Crystal  Space group  Case  Theory  Remark  Result
orthorhombic titanium disilicide  Fddd  unsupported (111) film with a thickness of 0.87 nm, made, with a the shortest axis and c the longest, 14 atomic layers, both faces Si-terminated and cut 0.28 Å above the next Si layer  RPBE on rescaled r2SCAN geometries  partly reconstructed from the ideal cut  density of states at the Fermi level 0.560 states/(eV atom)
a-InGaZnO (In:Ga:Zn = 1:3:6)  -  O atom (neighbours Zn at 1.91 Å (which has 4 O), Zn at 1.96 Å (4 O), Zn at 1.97 Å (4 O), Zn at 2.09 Å (5 O)), defect-free, quenched sample 4  r²SCAN  not checked against measurements; a learned potential made the glass  initial-state O 1s binding-energy shift (relative to its element's mean in the defect-free film) -0.03 eV
Si3N4 on GaN(1-100)  -  Ga atom (bonded to 4 N at 1.93 to 1.99 Å; 1.7 Å into the GaN from the interface) in a stack  HSE06 ΔSCF  atoms' shifts narrowly missed their lab check; one small model of the interface  core-level Ga 2p binding-energy shift (relative to the mean line inside the GaN) 0.19 eV
gaseous Ru(acac)2(CO)⁻  -  doublet, anion of: bis(acetylacetonato)(carbonyl)ruthenium  ωB97X-D3(BJ)  -  zero-point energy 6.373 eV
loss of a C atom from CH2C(C)O* to the Rh(111) surface, leaving CH2CO* + C*  -  -  rev-vdW-DF2  this method missed its lab check  activation barrier from the adsorbed reactant 0.55 eV
hydroxylated monoclinic HfO2(-111) surface (2.3 terminal OH/nm², 2.3 bridging OH/nm²)  -  O atom (in C9H17HfN2O3; bonded to O and C; one of 2 alike) of the adsorbed product of the step O-Hf(C5H5)(NMe2)2* + O3 → O-Hf(NMe2)2(C5H5O3)* (earlier: HfCp(NMe2)3 binds at O-H and loses NMe2 as HNMe2), coverage 0.76 per nm²  r2SCAN+rVV10  the product may have lower forms  bond length O-O 1.44 Å; bond length O-C 1.44 Å; height above the adsorbate-free surface's top heavy atom 4.3 Å
the reaction cyclo[CCHCH2CH(O)CHCH]* + O* → cyclo[CCHCHCH(O)CHCH]* + OH* on Ru(10-15)  -  -  rev-vdW-DF2  not checked against measurements  reaction energy (each species adsorbed separately) -0.20 eV
Ga-Zn-O in the amorphous phase (Ga:Zn at. ratio 1:1)  -  Ga atom (bonded to 5 O; 3.74 Å from the defect) at an O vacancy (charge 0; the missing O was bonded to 1 Ga and 3 Zn; nearest metals Zn at 1.5 Å, Ga at 1.7 Å, Zn at 1.8 Å, Zn at 2.5 Å and Ga at 3.3 Å)  HSE06 on r2SCAN geometries  such values missed their lab check; a learned potential made the glass  quadrupole coupling C_Q of ⁷¹Ga -25.0 MHz
interstitial O in amorphous In-Ga-Zn oxide (In:Ga:Zn = 4:2:3)  -  at a site where it rests at charge 0 as a peroxide ion, with O bonded to Ga at 1.89 Å, Zn at 2.09 Å, and O bonded to Ga at 2.05 Å, Zn at 2.25 Å, In at 2.40 Å  r²SCAN  a learned potential made the glass; not checked against measurements, and a related check on crystals missed; one site in one model  transition level above valence band (0/-2) 0.77 eV
hydroxyl-covered (0001) face of alpha-Al2O3 with 15.3 bridged OH groups/nm²  -  gain peak (mostly the antisymmetric C-H stretch of CH3 bonded to Si; the lower in wavenumber of 2 such) in the infrared difference spectrum (after less before, reacting groups only, field normal to the surface, 20 cm-1 line width) of the step O-H* + SiMe2(NMe2)2 → O-SiMe2(NMe2)* + HNMe2, 1.4 nm² cell  r2SCAN+rVV10  such values missed their lab check in r2SCAN+rVV10; the product may have lower forms  harmonic wavenumber 3081 cm-1
orthorhombic hafnium disilicide  Cmcm  oxygen displaced off-center from the hafnium lattice site  PBEsol + defect scattering theory  not checked against measurements  residual resistivity in the dilute limit (averaged over directions) 94.7 μΩ cm per at.%
C-terminated (000-1) surface of 4H-SiC with one hydrogen atom adsorbed on each terminal C  -  surface C atom (bonded to H and 3 Si; level with the surface's top heavy atom; one of 12 alike)  HSE06 ΔSCF on r2SCAN+rVV10 geometries  -  core-level C 1s binding energy (from the vacuum level, calibrated to one measured line) 286.56 eV; core-level C 1s binding-energy shift (relative to the substrate's own line) 0.59 eV
amorphous InGaZnO4 slab bearing 6.9 OH per square nanometer of surface  -  band of the bend of OH bonded to Ga and In (the 3rd highest in wavenumber of 3 such; 2 modes per cell), 1.2 nm² cell  rev-vdW-DF2  such values missed their lab check in r2SCAN+rVV10; one small patch, and a learned potential made the glass  harmonic wavenumber (intensity-weighted mean) 797 cm-1
gaseous Ir(MeCp)(cod)  -  name: (1,5-cyclooctadiene)(methylcyclopentadienyl)iridium  ωB97X-D3(BJ)  -  Hirshfeld charge on the Ir atom 0.19 e; Hirshfeld charge on the methylcyclopentadienyl ligand 0.01 e; Hirshfeld charge on the 1,5-cyclooctadiene ligand -0.20 e
hexagonal germanium(IV) oxide  -  Al_{Ge}, in its lowest form at each charge  HSE  the supercell may bias an open shell's anisotropy; not checked against measurements  change in formation energy at a hydrostatic volume change of -1.5% (charge 0) 14 meV; change in formation energy at a hydrostatic volume change of +1.5% (charge 0) -17 meV; change in formation energy at -2% biaxial strain in the (001) plane (charge 0) 38 meV; change in formation energy at +2% biaxial strain in the (001) plane (charge 0) -47 meV; change in formation energy at -1% strain under uniaxial stress along [100] in the most favourable orientation (charge 0) -2 meV; change in formation energy at +1% strain under uniaxial stress along [100] in the most favourable orientation (charge 0) -15 meV
cubic elemental silicon  Fd-3m  in tension along [100], other stresses relaxed  r²SCAN  -  transverse strain (perpendicular to the load and to [010], at 1% tensile strain) -0.3 %; transverse strain (perpendicular to the load and to [010], at 2.5% tensile strain) -0.6 %; transverse strain (perpendicular to the load and to [010], at 5% tensile strain) -1.2 %; transverse strain (perpendicular to the load and to [010], at 7.5% tensile strain) -1.7 %; transverse strain (perpendicular to the load and to [010], at 10% tensile strain) -2.1 %; transverse strain (perpendicular to the load and to [010], at 12.5% tensile strain) -2.5 %
amorphous SiO2 with 4.1 OH per nm², carrying the product of O-H* + MoCp2H2 → O-MoH(C5H5)2* + H2  -  reaction MoH(C5H5)2* + H2 → MoH2(C5H5)* + CpH, 1.45 nm² cell, gas at 10 Pa  transition-state theory on rev-vdW-DF2//r2SCAN+rVV10  not checked against measurements; from a constrained structure, not a true saddle; one patch of a glass that a learned potential made; the precursor's own reaction is doubtful; the slab has a lower form; with estimated vibrations  log10 of the net rate per site in s⁻¹, ignoring competing reactions (150 °C) -18.0; log10 of the net rate per site in s⁻¹, ignoring competing reactions (250 °C) -13.9; log10 of the net rate per site in s⁻¹, ignoring competing reactions (350 °C) -11.1; log10 of the net rate per site in s⁻¹, ignoring competing reactions (450 °C) -9.1
polar dissociation of an isolated Fe(CO)5 molecule to Fe(CO)4⁻ and CO⁺ by electron impact  -  -  r2SCAN-D4//ωB97X-D3(BJ)  not checked against measurements; the double hybrid and the other functionals disagree  thermochemical threshold energy at 0 K 13.12 eV
a-InGaZnO (In:Ga:Zn = 2:2:1)  -  Zn atom (neighbours O at 1.94, 1.97, 2.00 and 2.00 Å; nearest metal Ga at 3.05 Å; 2.59 Å from the defect) at interstitial H (charge +1; as a hydroxyl; nearest metals Zn at 2.4 Å, In at 2.4 Å, Zn at 2.6 Å, Ga at 2.7 Å and Zn at 2.9 Å)  HSE06 ΔSCF on r2SCAN geometries  not checked against measurements; a learned potential made the glass; without the cell's charged background, about 0.2 eV higher per unit of positive charge  core-level Zn 2p binding-energy shift (relative to its element's mean in the defect-free film) 0.30 eV
oxygen vacancy (V_O) in amorphous indium gallium zinc oxide with In:Ga:Zn = 1:1:2  -  -  HSE  a learned potential made the glass; not checked against measurements; the RPA puts such levels lower in energy  standard deviation over samples of the transition level (+2/0, between each charge's most stable site) 0.15 eV
elementary step Al(CH3)3I* + TaI4* → Al(CH3)2I* + Ta(CH3)I4* on Al-terminated Al3Ta(110)  -  -  RPBE//rev-vdW-DF2  this method puts whole depositions too far uphill  reaction energy (each species adsorbed separately) 0.65 eV
CH2* + O* → CH* + OH* on Pt(111)  -  -  harmonic transition-state theory on rev-vdW-DF2  this method missed its lab check on barriers  log10 of the forward rate constant in s⁻¹ (200 °C, per site at unit coverages) -0.1; log10 of the forward rate constant in s⁻¹ (300 °C, per site at unit coverages) 2.2; log10 of the forward rate constant in s⁻¹ (400 °C, per site at unit coverages) 3.9; log10 of the backward rate constant in s⁻¹ (300 °C, per site at unit coverages) -3.0
gas-phase reaction Ru(C2H5)Cp(CO) + Si(OH)3(Si(OH)3) → Ru(Si(OH)3)2(C2H5)Cp(CO)  -  second reactant: a molecular model of an oxygen vacancy, which is an Si-Si bond; surface modeled: silica  r2SCAN-D4//ωB97X-D3(BJ)  not checked against measurements  reaction enthalpy at 298 K -161.5 kJ/mol
Ti→Al substitution (Ti in place of Al) at the Σ3 (112)[1-10] symmetric tilt GB in CsCl-structure RuAl  -  most stable site, one solute atom per 0.87 nm²  r²SCAN  the host has moments that may be an artifact  shortest Ti-Ru distance from the solute 2.56 Å; shortest Ti-Al distance from the solute 3.01 Å; Bader charge of the Ti solute 1.47 e; Hirshfeld magnetic moment of the Ti solute 0.00 μB; Voronoi volume of the Ti solute 14.0 Å³